{"compound": "Li2Ag2Sn2SbAs3", "space_group": "Fmm2", "method": "DFT (r2SCAN)", "remark": "doubtful: it includes the strain energy of another functional's geometry", "energy of mixing from LiAgSnSb2 and LiAgSnAs2 in the P-4m2 structure [meV/atom]": 5.669}